Computed values

| Compound | Space group | System | Method | Remark | Result |
|---|---|---|---|---|---|
| Si | Fd-3m | undissociated screw dislocation with interstitial V at its core,, Burgers vector 1/2⟨110⟩, line along ⟨110⟩, core structure: glide set, reconstructed with a double period, one defect per 15.4 Å of line | r²SCAN | not checked against measurements | Fermi level above the bulk VBM at which the defect at the core changes between charge states +1 and 0 0.29 eV; (+2/+1) transition level above the bulk valence band maximum for the defect in bulk material 0.21 eV; (+1/0) transition level above the bulk valence band maximum for the defect in bulk material 0.57 eV |
| hydroxylated (0001) slab of wurtzite ZnO (bridging OH: 5.6 nm⁻²) | - | surface Zn atom (bonded to 4 O; 1.3 Å below the adsorbate-free surface's top heavy atom) beside intact adsorbed H2S, θ = 0.92 nm⁻² | HSE06 ΔSCF on r2SCAN+rVV10 geometries | its lab check passed, but had no case like this; the slab has an unscreened polarization field; the slab's own field lowers the top's lines by roughly 0.2 eV against the substrate's; its calibration, in a metal, may not carry over; at best metastable, as a reacted form is lower; a bond of the surface opens | binding energy E_b of the zinc 2p3/2 level with respect to the vacuum level of the surface without adsorbates (calibrated to one measured line) 1024.80 eV |
| Ni(CH3N(CH2)CH2CH2N(CH3)CH3)Cl2* on Al-terminated NiAl(100) | - | - | rev-vdW-DF2 | - | shortest Ni-Al distance (adsorbate Ni, surface Al) 2.37 angstrom; shortest adsorbate-surface Ni-Ni bond length 2.77 angstrom; shortest C-Al distance (adsorbate C, surface Al) 2.04 angstrom; shortest N-Al distance (adsorbate N, surface Al) 2.14 angstrom; shortest Cl-Al distance (adsorbate Cl, surface Al) 2.25 angstrom; d_max(C-N) within the adsorbate 1.53 angstrom |
| MoP | P-6m2 | osmium interstitial | optB86b-vdW on r2SCAN geometries | not checked against measurements | heat of solution of Os from bulk osmium 6.61 eV |
| bare Co(0001) surface | - | adsorbed product of the step AlMe* → Al* + Me* (earlier: AlMe3 monomer dissociates at its bond to Me, then the fragment gives Me to the face), θ = 1.19 nm⁻² | r2SCAN on r2SCAN+rVV10 geometries | the product may have lower forms | electron work function (EWF) with adsorbate 3.87 eV |
| O vacancy with added N near the amorphous HfO2/amorphous InGa3Zn2O8 interface | - | 1.0 angstroms inside the HfO2 (amorphous) from interface 1 | HISS | one site in one model; the defect moves or rebonds away from this site; includes a wider rearrangement of the stack; the same calculation in HSE06 missed its lab check | Fermi level above the amorphous InGa3Zn2O8 VBM at which charge states +5 and +4 have equal formation energy 2.50 eV; Fermi level above the amorphous InGa3Zn2O8 VBM at which charge states +4 and -1 have equal formation energy 3.09 eV |
| H transfer to the surface (N(CH3)2* → CH3NCH2* + H*) on the Al-terminated Al3Ti(110) slab with a preadsorbed C layer of 11.4 atoms nm⁻² | - | 1.4 nm² surface supercell | rev-vdW-DF2 | this method missed its lab check on clean surfaces' barriers; the barrier may be too high, as the path starts above the reactants' lowest state; the surface itself rearranges; may include a further rebuilding of the surface | ΔE_TS relative to the clean surface (gas-phase reference for both) -1.15 eV |
| bare C54-TiSi2(001) | - | surface Ti atom (bonded to 8 Si, and to Cl of the adsorbate; 0.1 Å above the adsorbate-free surface's top heavy atom; one of 2 alike) beside intact adsorbed MoCl5, coverage 0.64 per nm² | r2SCAN ΔSCF on r2SCAN+rVV10 geometries | its lab check passed, but had no case like this; the thin slab distorts; the surface is metastable, as it has a lower form; its calibration, in a metal, may not carry over; at best metastable, as a reacted form is lower; may include a change of magnetic state | binding energy of the Ti 2p3/2 photoemission line (zero at the Fermi level, calibrated using one measured line) 453.71 eV |
| wurtzite-phase AlN(0001) film with top and bottom TiC(110) electrodes shorted together | - | 8 cation planes thick, rock-salt TiC strained to fit the film, single domain, planes counted from the interface that the polarization points away from | r2SCAN+rVV10 | not checked against measurements; an electrode reconstructed; an interface reacted | cation–anion polar displacement along the film normal in cation plane 1 0.77 angstrom; cation–anion polar displacement along the film normal in cation plane 2 0.58 angstrom; cation–anion polar displacement along the film normal in cation plane 3 0.58 angstrom; cation–anion polar displacement along the film normal in cation plane 4 0.58 angstrom; cation–anion polar displacement along the film normal in cation plane 5 0.58 angstrom; cation–anion polar displacement along the film normal in cation plane 6 0.58 angstrom |
| NiCl2(10-14) | - | ligand transfer Cl* + CH3COOH → CH3COO* + HCl, which hands CH3COO to a top Ni atom (originally bonded to 5 Cl), surface unit cell of 1.44 nm² | transition-state theory on r2SCAN+rVV10 | this method missed its lab check on barriers; the products lie above the transition state | base-10 logarithm of the forward rate per unoccupied site in s⁻¹, from the gas at 1 Torr, 150 °C -0.1; base-10 logarithm of the forward rate per unoccupied site in s⁻¹, from the gas at 1 Torr, 250 °C 0.1; base-10 logarithm of the forward rate per unoccupied site in s⁻¹, from the gas at 1 Torr, 350 °C 0.2; log10 of the first-order rate constant in s⁻¹ for reaction of the adsorbed reactant at 150 °C 0.3; log10 of the first-order rate constant in s⁻¹ for reaction of the adsorbed reactant at 250 °C 2.7; log10 of the first-order rate constant in s⁻¹ for reaction of the adsorbed reactant at 350 °C 4.3 |
| one O2 molecule on free-standing monolayer 1H-MoS2 with two S vacancies, one in each face and as close as they can be | - | - | HSE06-D3(BJ) on r2SCAN+rVV10 geometries | r2SCAN+rVV10 missed its lab check on the few such cases measured; one such state, which may not be the lowest | dissociative adsorption energy E_ads,diss, referenced to the gas-phase molecule -8.44 eV |
| OH-terminated anatase TiO2(001) (4.7 terminal OH nm⁻²) | - | C atom (bonded to 2 H, C and P) of intact adsorbed BuPO3H2, θ = 0.78 nm⁻² | HSE06 ΔSCF on r2SCAN+rVV10 geometries | not checked against measurements; the real surface's full reconstruction is left out | core-level C 1s binding-energy shift (relative to C bonded to 2 H, C and P in gaseous BuPO3H2) -0.12 eV |